First-principles data

At the AM05 level, La<sub>2</sub>AgP<sub>2</sub>O (C2/m) (remark: doubtful: it includes the strain energy of another functional's geometry) shows a ΔH<sub>f</sub> of -1.72 eV per atom.